Calculated properties

Ga5PAs4(100) slab [I-4m2], film thickness 7.9 Å by SCAN+rVV10 (remark: doubtful: it includes the strain energy of another functional's geometry) -> surface energy per unit area 0.8 J/m2